Calculated properties

- SrFeH₈ [P4/nmm]: DFT-r2SCAN E_form -0.21 eV atom⁻¹
- Ra₂LaReO₆ [Fm3̄m]: DFT-HSE06 E_form -2.57 eV atom⁻¹
- KNaRu₄As₄ [P4/mmm]: DFT-r2SCAN E_form -0.47 eV atom⁻¹
- KFeGeO₄ [P6₃]: r²SCAN+U E_form -1.89 eV atom⁻¹
- PtSi₂As₂ [Cc]: r²SCAN+rVV10 E_form -0.37 eV atom⁻¹
- NaBa2ReH6 [Fm-3m]: DFT-r2SCAN E_form -0.44 eV atom⁻¹
- KSrCrF₆ [R3]: r²SCAN+U E_form -3.44 eV atom⁻¹
- Na₃HTe [Pm3̄m]: DFT-r2SCAN E_form -0.80 eV atom⁻¹
- In₂Cr₃O₁₂ [C2], NM calculation: DFT-PBE E_form -1.61 eV atom⁻¹
- CuF3 [P6322]: DFT-r2SCAN E_form -1.64 eV atom⁻¹
- β-cryolite (Na₃AlF₆) [Immm]: DFT-r2SCAN E_form -3.33 eV atom⁻¹; vs experiment: Na3AlF6 (II): formation enthalpy -759.6 kcal/mol
- Li₃AlGeO₅ [Cm]: r²SCAN+rVV10 E_form -2.48 eV atom⁻¹
- CuI [Cm]: vdW-DF-cx E_form -0.05 eV atom⁻¹; vs experiment: CuI (F-43m): formation enthalpy -67.8 kJ/mol (298.15 K)
- MgMn₂CrN₄ [Pmn2₁]: DFT-r2SCAN E_form -0.64 eV atom⁻¹
- NaSr₄O₄F [I4/m]: HSEsol E_form -2.81 eV atom⁻¹
- Li₃Ti₂O₅ [C2/m], NM calculation: DFT-r2SCAN E_form -2.86 eV atom⁻¹